SevenNet-l3i5 (machine-learned potential) predicts that SrCu3O4 (Pm-3n) has a polycrystalline longitudinal elastic wave velocity vl of 5.994 km/s, a polycrystalline transverse sound velocity of 2.985 km/s and a Debye temperature from elastic wave velocities of 440.3 K.
PBEsol predicts that RhNi7 (Fm-3m) has a polycrystalline longitudinal elastic wave velocity vl of 6.187 km/s, a polycrystalline transverse sound velocity of 3.333 km/s and a Debye temperature from elastic wave velocities of 499.8 K.